Computed values

When N migration by the interstitial mechanism in Ti2AlC [P63/mmc] (at the highest saddle for diffusion in three dimensions, N next to 1 C, host C displaced off the lattice sites) is calculated with DFT (r2SCAN), the d_min(N-C) is 1.42 Å and the distance from N to the nearest ideal C lattice site (vacant) is 0.26 Å.